| compound | symmetry | case | functional | remark | result |
|---|---|---|---|---|---|
| amorphous oxide with a metal composition of In:Ga:Zn = 3:1:2 | - | O atom (bonded to 3 In and 1 Zn; 3.16 Å from the defect) at an O vacancy holding two H (charge 0; as two H on metals; the missing O was bonded to 4 In; nearest metals In at 2.1 Å, In at 2.2 Å, In at 2.5 Å, In at 2.5 Å and Ga at 3.6 Å) | HSE06 on r2SCAN geometries | such values missed their lab check; a learned potential made the glass | nuclear quadrupole coupling constant C_Q of ¹⁷O -2.45 MHz |
| gallium nitride (GaN) | - | F$_{N}$–As$_{N}$ pair, M$_{tot}$ = 0 μ_B at q = +2, M$_{tot}$ = 1 μ_B at q = +1, metastable state at q = +2 | HSE06 + one-dimensional multiphonon theory | one charge is never the lowest (negative U); such values missed their lab check badly, and real capture can be far faster | direct multiphonon hole capture cross-section at 300 K, charge state +1 8e-21 cm²; direct multiphonon hole capture cross-section at 150 K, charge state +1 1.9e-22 cm²; direct multiphonon hole capture cross-section at 450 K, charge state +1 8.4e-20 cm²; hole capture coefficient C$_{p}$ at 300 K by direct multiphonon capture, initial charge state +1 8e-14 cm³/s; E$_{a}$(σ$_{p}$) near 300 K, q = +1 before capture 0.15 eV |
| amorphous oxide with a metal composition of In:Ga:Zn = 3:1:1 | - | Ga atom (bonded to 3 O; to 4 O without the defect; 3.12 Å from the defect) at interstitial H (charge -1; as a hydroxyl; nearest metals In at 2.7 Å, In at 2.7 Å, In at 2.7 Å, In at 2.8 Å and Ga at 3.1 Å) | LAK on r2SCAN geometries | such values missed their lab check; a learned potential made the glass; metals trap two of the electrons, and in HSE06 such forms are almost never as stable as charge +1; includes a lasting rearrangement of the glass | nuclear quadrupole coupling constant C_Q of ⁷¹Ga 21.9 MHz |
| WSSe homobilayer with atomic sequence Se-W-S-S-W-Se from the bottom, stacked midway between AbA BcB and AbA CaC | - | biaxial strain of +2%, stacking sequence read from the bottom up, capital letters denote anions | DFT (LDA) | not checked against measurements | E − E(AbA BcB) 20.41 meV per unit cell; d$_{int}$ (distance between the layers' facing atomic planes) 3.001 Å |
| WO$_{3}$ in non-crystalline form | - | reaction W-O + HCl → W-Cl + H-O of one molecule with one W-O bond, 1.69 Å W–O, a typical choice, attacked W with 5 O around it, leaving O with 1 W around it | transition-state theory on r2SCAN+rVV10 | not checked against measurements; a learned potential made the glass; its cells are open ones, with large voids; the search is unsure in glasses with a metal; the attacked bond doesn't fully break; no tunnelling or back reaction | log₁₀ k (k in s⁻¹, from the reactant complex, 400 °C) 9.0; log10(r/s⁻¹) for the per-bond rate r at 400 °C and an equilibrium gas pressure of 1 bar 1.4; log₁₀ k (k in s⁻¹, from the reactant complex, 900 °C) 10.4; log10(r/s⁻¹) for the per-bond rate r at 900 °C and an equilibrium gas pressure of 1 bar 3.2 |
| α-alumina | R-3c | Sc$_{Al}$ center, lowest formation energy configuration for each q | HSEsol | not checked against measurements | relaxation volume in charge state -1 with the Fermi level at the valence band maximum 10.2 Å3; V$_{rel}$ (q = -1, E$_{F}$ = CBM) 2.2 Å3 |
| wurtzite Al$_{0.75}$Y$_{0.25}$N(0001) capacitor with short-circuited Ni(111) electrodes | - | film thickness: 8 cation planes, alloy order: zigzag minority-cation chains, electrodes: fcc Ni strained to the film, interfaces: abrupt, single domain, plane order: tail to head of P | r2SCAN+rVV10 | not checked against measurements | N(E$_{F}$) in cation plane 1 0.021 per eV per cation; N(E$_{F}$) in cation plane 2 0.0028 per eV per cation; N(E$_{F}$) in cation plane 3 0.00027 per eV per cation; N(E$_{F}$) in cation plane 4 7.4e-05 per eV per cation; N(E$_{F}$) in cation plane 5 0.00016 per eV per cation; N(E$_{F}$) in cation plane 6 0.00087 per eV per cation |
| adsorbed Al(N(CH$_{3}$)$_{2}$)2Cp on the aluminum-terminated (10-11) face of Ni$_{2}$Al$_{3}$ | - | - | optB88-vdW//rev-vdW-DF2 | the same calculation in rev-vdW-DF2 missed its lab check on binding energies; an adsorbate's ring lies on the surface, and has nearly left its metal | adsorption free energy in the harmonic approximation at 200 °C and 10 Pa -1.64 eV; adsorption free energy in the harmonic approximation at 300 °C and 10 Pa -1.27 eV; adsorption free energy in the harmonic approximation at 400 °C and 10 Pa -0.90 eV |
| TiAlN$_{2}$ | I4$_{1}$/amd | Cr hopping between interstitial positions, ordered phase of the alloy | PBEsol on r2SCAN geometries | - | transition-state chromium magnetic moment 0 μ_B |
| zinc-blende GaP | F-43m | N on P's site next to interstitial H, charge 0, C3v symmetry, local vibrational mode: the 2nd highest of 4, a bend or wag of H across its bond to N, 2-fold degenerate | DFT-r2SCAN | - | harmonic frequency shift on replacing the defect's hydrogen with deuterium -258.3 cm^-1; ν(H)/ν(D) (harmonic, H → D at the defect) 1.367; harmonic ¹⁴N → ¹⁵N isotope shift for the defect N atom -1.5 cm^-1 |
| sodium adatom on iridium (100) | - | - | transition-state theory on r2SCAN+rVV10 | this method missed its lab check on barriers; only a scale, as the barrier is under 3 kT | jump rate per path along the easiest diffusion direction at 400 °C 2.1e+11 s⁻¹ |
| W/o-Hf$_{0.5}$Zr$_{0.5}$O$_{2}$/W stack in short circuit ((001)-oriented Pca2_1 film, (110)-oriented metal) | - | 8 cation layers, chemically ordered alloy, body-centered cubic W strained into lattice match with the film, sharp-interface monodomain model, P relative to Fm-3m fluorite, top-interface O excess of 1/2 per terminating cation, polarized from bottom to top | LDA on r2SCAN+rVV10 geometries | not checked against measurements | normal component of the electric field within the film (negative if directed against the polarisation) -0.2 MV/cm |
| a-InZnO (In:Zn = 2:1) | - | O atom (bonded to 2 In and 2 Zn; 3.45 Å from the defect) at an O vacancy (charge +2; the missing O was bonded to 3 In and 1 Zn; nearest metals In at 2.3 Å, Zn at 2.4 Å, In at 2.7 Å, In at 2.8 Å and In at 3.0 Å) | HSE06 on r2SCAN geometries | such values missed their lab check; a learned potential made the glass; includes a lasting rearrangement of the glass | nuclear quadrupole coupling constant C_Q of ¹⁷O -2.78 MHz |
| P4mm PbTiO$_{3}$(001) ferroelectric capacitor with SrO-terminated SrRuO$_{3}$(001) top and bottom electrodes in short circuit | - | 17 cation planes thick, ending in TiO2, cubic perovskite SrRuO3 strained to fit the film, abrupt single-domain model, with Nb in place of all the outermost cations at its top interface, polarized away from the top interface, at the interface that the polarization points away from | r2SCAN+rVV10 | not checked against measurements | distance between the film's outermost cation plane and the first electrode plane 2.12 Å; first-layer buckling of the electrode 0.15 Å; σ$_{Bader}$ (electrode half next to the interface) 0.10 e/nm²; mean Bader charge q$_{Bader}$ of the film's outermost O -1.28 e; maximum O–cation rumpling at the film's termination (positive for O outward) 0.15 Å |
| amorphous InGaZnO$_{4}$ with no terminating surface groups | - | reaction SiH(NMe2)3 → SiH(NMe2)2* + NMe2* (dissociative adsorption), 1.16 nm² supercell | r2SCAN+rVV10 | not checked against measurements; one patch of a glass that a learned potential made | product energy relative to the isolated reactants -1.76 eV; reaction energy from the separated reactants to the product, at the best site found -3.70 eV |
| fluorinated monoclinic HfO2(-111), with 18.3 F per nm² | - | C atom (bonded to O and Co; C-O 1.14 Å, C-Co 1.73 Å) of intact adsorbed CoCp(CO)2, coverage 0.76 per nm² | r2SCAN ΔSCF on r2SCAN+rVV10 geometries | not checked against measurements; the surface is metastable, as it has a lower form; a bond of the surface opens | core-level C 1s binding-energy shift (relative to C bonded to O and Co in gaseous CoCp(CO)2) 0.39 eV; initial-state part of the C 1s shift (relative to C bonded to O and Co in gaseous CoCp(CO)2) 1.19 eV; final-state (screening) part of the C 1s shift (relative to C bonded to O and Co in gaseous CoCp(CO)2) -0.80 eV |